Computed values

At the r2SCAN level, USi₂ (100) (I4₁/amd, tetragonal) (7.7 Å thick film) shows a γ_surf of 1.8 J/m2.
According to LDA, Sc₂Te₃ (R3̄c, rhombohedral) (remark: doubtful: it includes the strain energy of another functional's geometry) has a formation energy per atom of -1.2 eV/atom.
At the mBEEF level, the point defect P_O in zircon-type VLuO₄ (with 4.17% phosphorus) shows a net spin magnetisation per cell of 1.001 Bohr magnetons and a largest single-site spin moment (m_max) of 0.358 Bohr magnetons.
At the BEEF-vdW level, Sc3Pd2NiSn3 (P-62m) shows an electronic density of states near the Fermi level (within about 0.4 eV) of 0.420 states/eV per atom.
At the r2SCAN+D3(BJ) level, the point defect Te_Se (3-fold site) in laitakarite (Bi₄Se₃) (1/12 substitution) shows a substitution energy E_sub of 0.3 eV.
According to WC, Ni₂MgCa₂ (Immm, orthorhombic) has a softest optical mode frequency at q = 0 (negative if unstable) of 128.9 1/cm.
At the SevenNet-l3i5 (machine-learned potential) level, the point defect Ir_Au (next to 10 Au and 2 Sn) in SnAu₅ (R32, rhombohedral) (1/20 substitution) (remark: doubtful: it relaxed to a cell whose proportions differ from the given one's by over 8%) shows a substitution energy E_sub of 0.9 eV.
According to PBEsol, the (101) surface of LaAu2Ag2 (I4/mmm) (11.5 Å film) has a γ_surf of 1.2 J/m2.
At the HSE03 level, KGeH₃ (P2₁/m, monoclinic) shows a calculated largest E_g near the Fermi energy of 2.996 eV and a calculated energy gap between occupied and unoccupied states of 2.996 eV.
According to HSE06+D3, Sb₂SeTe₂ (C2/m, monoclinic) has a cell length a of 7.237 Å, a lattice constant b of 4.175 Å, a lattice constant c of 10.35 Å, a density of 6.312 g/cc, an average nearest-neighbor distance of 2.966 Å and an average distance between Sb and its 6 nearest neighbours of 2.977 Å.
According to PBEsol, Cu substituting for Co (site 3 of 3) in Ti2Co3Sn2 (R3m) (1 in 12) has a cell length a of 4.200 Å, a lattice constant c of 20.39 Å, an average distance from the dopant site to its 14 nearest neighbors of 2.758 Å and a change in average atomic volume of 0.518 %.
At the HSE12s level, Ni₃Ti₂Si₄ (112̄0) (P3̄m1, trigonal) (3.8 Å thick film) shows an electronic density of states near the Fermi level (within about 0.2 eV) of 0.497 states/eV per atom.